| Compound | Symmetry | System | Theory | Remark | Result |
|---|---|---|---|---|---|
| AgLuSSe | R3̄m | (112̄0) plane strained biaxially by +1.5% | r2SCAN | - | strain energy E_s 1.877 meV/atom; average of the two in-plane principal stresses (tension taken as positive) 0.882 GPa |
| B₂BaGeO₆ | R3̄ | +0.75% axial strain in the [0001] direction | PBEsol | - | strain energy E_s 0.165 meV/atom; σ (uniaxial, tension positive) 0.608 GPa |
| AsCaP₃Pd₂ | Imm2 | (001) plane strained biaxially by +1.2% | PET-OMat-S (machine-learned potential) | - | strain energy E_s 2.576 meV/atom; average of the two in-plane principal stresses (tension taken as positive) 1.657 GPa |
| RaMgPH | P3m1 | -1% biaxial strain in the (0001) plane | r2SCAN | - | strain energy E_s 1.643 meV/atom; average of the two in-plane principal stresses (tension taken as positive) -1.167 GPa |
| La2Pd2O5 | P42/m | +1.5% shear strain between [001] and [110] | r2SCAN | - | strain energy E_s 0.482 meV/atom; τ 0.732 GPa |
| GaN₂Sc | R3̄m | +0.8% axial strain in the [112̄0] direction | MACE-MPA-0 (machine-learned potential) | - | strain energy E_s 0.508 meV/atom; σ (uniaxial, tension positive) 1.900 GPa |
| rocksalt CZr | Fm3̄m | +3% (110) biaxial strain, out-of-plane dimension fixed | PET-OMAD-S (machine-learned potential) | - | strain energy E_s 37.44 meV/atom; average of the two in-plane principal stresses (tension taken as positive) 13.90 GPa |
| 3R-MoSe₂ | - | (0001) plane strained biaxially by +2.4% | LDA | - | strain energy E_s 14.93 meV/atom; average of the two in-plane principal stresses (tension taken as positive) 5.111 GPa |
| NiAgCu3 | Imm2 | +3% biaxial strain in the (001) plane, other dimensions held | EAM (force field) | - | strain energy E_s 19.09 meV/atom; average of the two in-plane principal stresses (tension taken as positive) 7.298 GPa |
| GaIn₅S₃Se₃ | P3m1 | (0001) plane strained biaxially by +0.75% | r²SCAN+D3(BJ) | - | strain energy E_s 0.918 meV/atom; average of the two in-plane principal stresses (tension taken as positive) 0.714 GPa |
| O₂S₃Sb₂Sr₂ | C2/m | (001) plane strained biaxially by -1.2% | PBEsol+D3 | - | strain energy E_s 2.314 meV/atom; average of the two in-plane principal stresses (tension taken as positive) -1.539 GPa |
| O₃Te | R3̄c | (0001) plane strained biaxially by +2.4% | LDA | - | strain energy E_s 5.314 meV/atom; average of the two in-plane principal stresses (tension taken as positive) 3.177 GPa |
| TlInSeCl6 | I-4 | -1.6% uniaxial strain along [001] | LDA | - | strain energy E_s 0.467 meV/atom; σ (uniaxial, tension positive) -0.385 GPa |
| GeO₈Zr₃ | I4̄2m | (110) plane strained biaxially by +2% | rigid-ion Morse (force field) | - | strain energy E_s 8.201 meV/atom; average of the two in-plane principal stresses (tension taken as positive) 5.575 GPa |
| palmierite-type Ba₃O₈P₂ | - | sheared by +6.75% between the [11̄00] and [112̄0] axes | PBEsol | - | strain energy E_s 6.735 meV/atom; τ 2.241 GPa |
| H₅KNa₂Zn | Immm | (001) plane strained biaxially by -1.5% | WC | - | strain energy E_s 1.331 meV/atom; average of the two in-plane principal stresses (tension taken as positive) -1.129 GPa |
| AsPRu | Pmn2₁ | (001) plane strained biaxially by +3% | PET-OMat-S+D3(BJ) (machine-learned potential) | - | strain energy E_s 30.92 meV/atom; average of the two in-plane principal stresses (tension taken as positive) 10.10 GPa |
| SiO2 | P6322 | +3.38% shear strain between [11-20] and [1-100] | Vashishta (force field) | - | strain energy E_s -0.987 meV/atom; τ 0.630 GPa |
| hexagonal CoGeMn | P6₃/mmc | uniaxial [112̄0] strain of +3%, laterally clamped | SevenNet-0 (machine-learned potential) | - | strain energy E_s 8.086 meV/atom; σ (uniaxial, tension positive) 6.670 GPa |
| CoGe₂Hf | P4/nmm | (110) plane strained biaxially by +1.5% | PET-OMat-S (machine-learned potential) | - | strain energy E_s 5.872 meV/atom; average of the two in-plane principal stresses (tension taken as positive) 3.860 GPa |
| F₆InNaRb₂ | I4/m | +3.6% (110) biaxial strain, out-of-plane dimension fixed | BLYP+D3(BJ) | doubtful | strain energy E_s 11.67 meV/atom; average of the two in-plane principal stresses (tension taken as positive) 2.876 GPa |
| AsRhSe | P2₁3 | (111) plane strained biaxially by -0.75% | PBEsol | - | strain energy E_s 1.667 meV/atom; average of the two in-plane principal stresses (tension taken as positive) -2.083 GPa |
| Ba₂Sb | I4/mmm | -1% axial strain in the [110] direction | r2SCAN | - | strain energy E_s 0.541 meV/atom; σ (uniaxial, tension positive) -0.420 GPa |
| half-Heusler RhSnTa | - | +4.5% (001) biaxial strain, out-of-plane dimension fixed | PET-MAD-S 1.6 (machine-learned potential) | - | strain energy E_s 84.96 meV/atom; average of the two in-plane principal stresses (tension taken as positive) 14.24 GPa |